First-principles data

## RuGd2LiO6 (space group P2_1/c, #14)
r²SCAN results
computed minimum direct energy gap: 1.37 eV

## AgInSeS (space group I212121)
HSE results
computed minimum direct energy gap: 1.22 eV

## InCa3P3 (space group Pnma, #62)
HSE results
computed minimum direct energy gap: 1.65 eV
computed E_g (with SOC): 1.63 eV

## CsTbS2 (space group P63/mmc)
HSE results
remark: 4f levels left out
computed minimum direct energy gap: 3.70 eV